Formula, Case, Functional, Remark, "Dopant or impurity segregation energy, bulk W substitutional site as zero (negative if trapped) [eV]"
Ti solute at the Σ5(210)[001] STGB in bcc W, "substituting on the most compressed W site, one solute atom per 0.90 nm²", DFT-r2SCAN, this method missed its lab check, 0.22